3C-SiC (F-43m) with Be on 3.12% of the Si sites (1.5×10²¹ cm⁻³), periodic array of neutral dopants, at the undoped r2SCAN lattice, site symmetry 3m, no spin-orbit coupling | HSE06 on r2SCAN geometries (remark: not checked against measurements; another form is close in energy, and other methods may prefer it; its carriers are neither clearly free nor bound; the valence band edge is ill-defined) | ΔE_VBM (doped − undoped, lowest sublevel, minority spin): -0.469 eV | spectral weight of the lowest minority-spin level formed by the splitting of the top of the valence band: 12 % | minority-spin VB edge shift (doped − undoped), second-lowest split level: -0.167 eV | share of the valence-band-edge spectral weight in its second-lowest split component (minority spin): 25 % | doping-induced shift of the third-lowest level in the VB-edge splitting, minority-spin channel: 0.358 eV | minority-spin spectral-weight fraction of the third-lowest VBM-derived level: 54 %
Ge(001)-(2×1) with no spectator adsorbates around the reaction site, reaction Al(CH3)2* → AlCH3* + CH3* (decomposition of an adsorbed fragment; the group's CH3 moves to a surface Ge atom that is three or more bonds from its site, and its Al atom bonds to a surface Ge atom that is two bonds from its site) at the two atoms of one dimer (Ge-Al(CH3)2 and Ge-CH3), A = 2.56 nm² per surface cell | RPBE//r2SCAN+rVV10 (remark: r2SCAN+rVV10 missed its lab check on barriers; a state with two lone dangling bonds may have a lower, spin-polarized form) | ΔE‡: 0.69 eV | reverse barrier: 0.48 eV
4H-SiC, (P_C–Mg_Si) defect complex, 4H polytype, charge 0, spin 1/2, on the quasi-cubic site of C and the quasi-cubic site of Si, about Cs symmetry, nucleus: Si with 3 C at 1.86 to 1.88 Å and 1 P at 2.15 Å, 5.21 Å from the atom with the most spin | hybrid DFT (HSE06) (remark: the isotropic part lacks core polarization) | isotropic ²⁹Si hyperfine parameter A_iso: -3.87 MHz | ²⁹Si anisotropic HFCC A_aniso (A∥ = A_iso + 2A_aniso): -2.18 MHz
Al2Au (Fm-3m), freestanding 2.34-nm-thick (110)-oriented thin film, 11-layer slab at 300 K, current in the [1-10] direction | PBEsol on rescaled r2SCAN geometries (remark: not checked against measurements) | ballistic conductance per width G/W at -0.2 eV relative to the Fermi level: 19.9 G₀/nm | ballistic conductance per width G/W at -0.1 eV relative to the Fermi level: 19.8 G₀/nm | ballistic conductance per width G/W at +0.1 eV relative to the Fermi level: 19.5 G₀/nm | ballistic conductance per width G/W at +0.2 eV relative to the Fermi level: 19.1 G₀/nm
amorphous In-Ga-Zn oxide (In:Ga:Zn = 5:1:3), Ga atom (bonded to 6 O at 1.88 to 2.22 Å), defect-free, quenched sample 6 | DFT (r2SCAN) (remark: such values missed their lab check; a learned potential made the glass) | ⁷¹Ga quadrupole coupling constant (C_Q): 20.5 MHz | asymmetry parameter η of the electric field gradient tensor: 0.10
hexagonal La2O3 (P-3m1), Zr on La's site next to a vacancy of O, charge 0, spin 1/2, on the O site with 4 La at a mean 2.39 Å, about Cs symmetry | DD-PBE0 on HSE06 geometries (remark: this charge is never the stable one) | combined contribution of all lanthanum atoms to the net spin magnetisation: 0.50 electrons | combined contribution of all oxygen atoms to the net spin magnetisation: 0.38 electrons | combined contribution of all zirconium atoms to the net spin magnetisation: 0.12 electrons
InP (F-43m), P knock-on, 4 In nearest neighbours, 144-atom supercell at 0 K, initial velocity ~3° from [111] and 68° from the vector to one of those neighbours, aimed to miss the In atom 4.4 Å ahead by 2.2 Å | r2SCAN molecular dynamics (remark: not checked against measurements; from the kinematics of one head-on collision with a free atom) | E_min of Xe ions to transfer Ed (any surviving defect): 14.1 eV | minimum incident electron energy to transfer the threshold displacement energy (any surviving defect): 111 keV
monoclinic HfO2 (P2_1/c), (V_O–N_O) defect complex, O sites: CN = 4 to Hf, d_avg = 2.20 Å, and CN = 4 to Hf, d_avg = 2.20 Å, M = 1 μB (q = 0), 0 μB (q = -1), metastable at q = 0 | DD-r2SCAN (remark: such values missed their lab check) | vertical emission energy for radiative electron capture at charge state 0: 1.11 eV | Franck-Condon photoionization energy for electron release from charge -1: 3.07 eV